Calculated properties

Task: estimate the r²SCAN result for CdAl4Sb4S in R3m.
Answer: lowest optical phonon at the zone centre (negative if imaginary) 34.36 cm⁻¹

Task: estimate the PBEsol+SOC result for tetragonal TiIn3 in I4/mmm.
Answer: density of states within about 0.2 eV of the Fermi level 0.528 states/eV per atom

Task: estimate the AM05 result for orthorhombic AlBAs2 in Pmn21.
Answer: energy of formation 0.0 eV/atom

Task: estimate the GGA-PBEsol result for rhombohedral Mg2Zn3Al in R-3m (biaxially strained by -0.8% in the (0001) plane).
Answer: density of states within about 0.2 eV of the Fermi level 0.324 states/eV per atom, energy relative to the unstrained cell 0.871 meV/atom and mean in-plane stress, positive in tension -0.924 GPa

Task: estimate the HSE result for tetragonal BaRuAs in P4/nmm.
Answer: lowest optical phonon at the zone centre (negative if imaginary) 62.99 cm⁻¹

Task: estimate the HSE12s result for orthorhombic VPd2 in Immm (under uniaxial strain of -1.6% in the [001] direction).
Answer: density of states within about 0.2 eV of the Fermi level 0.606 states/eV per atom, mean Fermi velocity 5.541 10⁵ m/s, energy relative to the unstrained cell 1.300 meV/atom and uniaxial stress, positive in tension -2.275 GPa

Q: What does HSE06+D3(BJ) give for SrGa2H6 in R3m?
A: The calculated band gap is 3.0 eV.

Task: estimate the HSE result for monoclinic Nb5Hf in C2/m (under uniaxial strain of -1.5% in the [100] direction).
Answer: lowest optical phonon at the zone centre (negative if imaginary) 85.12 cm⁻¹